Simulation summary

We ran HSE on rhombohedral InBa2KBr6 (space group R3) and found that its theoretical direct band gap is 4.527 eV and its hole effective mass m_h* harmonically averaged over directions is 5.474 m₀.